When a C–H defect pair (C_O–Hᵢ) in monoclinic gallium oxide (charge -1, at a 3-fold site of O, Cs symmetry, atom: the defect's H, with 1 C as neighbours) is calculated with r2SCAN, the Einstein frequency along the stiffest axis (all other atoms fixed) is 3065 cm-1, the second-highest vibrational wavenumber from the single-atom partial Hessian (all other atoms frozen) is 883 cm-1 and the ν̃_E (softest axis, all other atoms fixed) is 849 cm-1.
When tantalum (Ta) [Im3̄m, #229] (in tension along [110], other stresses relaxed) is calculated with r2SCAN (remark: past the first instability in r2SCAN), the Cauchy stress at 40% tensile strain is 34.7 GPa.
We ran ωB97M-V//PBE0-D3(BJ) on the gas-phase reaction W(NEtMe)5 → WH(NEtMe)4 + MeN=CHMe (remark: not checked against measurements) and found that its reaction enthalpy ΔH_r at T = 298 K is 104.6 kJ mol⁻¹, its Gibbs free energy of reaction at 298 K and 1 bar is 44 kJ mol⁻¹, its Gibbs free energy of reaction at 500 K and 1 bar is 2 kJ mol⁻¹ and its Gibbs free energy of reaction at 700 K and 1 bar is -38 kJ mol⁻¹.
When the gas-phase reaction YCp2(SH) → YCp2 + SH is calculated with PBE0-D3(BJ), the reactant Y-S distance to the leaving group is 2.593 Å, the Σ(Wiberg-Mayer bond orders) to the leaving ligand is 0.92, the relaxed force constant of the breaking bond is 136 N/m, the net Bader charge on the leaving group in the reactant is -0.71 e and the electronic dissociation energy with fragments kept at their geometries in the reactant is 419 kJ mol⁻¹.
When an O atom (neighbours In at 2.06 Å (which has 5 O), In at 2.07 Å (6 O), In at 2.12 Å (5 O), Zn at 2.48 Å (5 O)) in amorphous In-Ga-Zn oxide (In:Ga:Zn = 4:1:1) (defect-free, quenched sample 4, 1 eV broadening, energy scale calibrated to ZnO's measured peak) is calculated with r2SCAN with a full core hole (remark: such values missed their lab check; a learned potential made the glass), the oxygen K-edge XAS onset (0.25 Mb cross-section threshold) is 531.41 eV, the center of gravity of the O K-edge absorption from 528 to 548 eV is 538.24 eV, the position of the 1st of 3 absorption peaks at the O K edge is 532.9 eV, the O K-edge photoabsorption peak location (no. 2 of 3) is 537.8 eV and the energy of the 3rd of 3 absorption maxima at the oxygen K edge is 540.2 eV.
We ran r2SCAN+rVV10 on an antiparallel bilayer of WSi2N4 in AbBcBbA CbBaBbC stacking (sites lettered from the bottom, anions in capitals) (remark: not checked against measurements) and found that its E_v(Γ) vs. top-surface vacuum level is -5.187 eV, its fraction of the VBM state localized on layer 1 from the bottom is 50 %, its fraction of the VBM state localized on layer 2 from the bottom is 50 %, its conduction band minimum at K relative to the top vacuum level is -2.960 eV, its fraction of the CBM probability density in layer 1 from the bottom is 50 % and its fraction of the CBM probability density in layer 2 from the bottom is 50 %.
When Cd diffusion in bulk fcc Cu is calculated with RPBE (remark: the same calculation in r2SCAN missed its lab check), the energy of substitutional Cd relative to the lowest-energy Cd configuration there is 0.00 eV and the energy of the Cd_Cu–V_Cu pair relative to the most stable Cd state there is 0.79 eV.
When a surface O atom (bonded to 3 Ir, and to Ti of the adsorbate; 0.1 Å above the adsorbate-free surface's top heavy atom) beside intact adsorbed Ti(NMe2)4 on (2×2)-O_fcc/Ir(111) at θ_O = 0.25 (coverage 0.98 per nm²) is calculated with r2SCAN ΔSCF on r2SCAN+rVV10 geometries (remark: its lab check passed, but had no case like this; partly dissociated, with a bond stretched by over 18%), the O 1s core-level binding energy (CLBE, Fermi-level reference, aligned to one measured peak) is 530.48 eV.